Computed values

AlBAs<sub>2</sub> in P-4m2, #115, under biaxial strain of -1% in the (001) plane by PBEsol on HSE06 bands + spin-orbit coupling -> average hole mobility in the strained plane at 300 K 988.6 cm2/V·s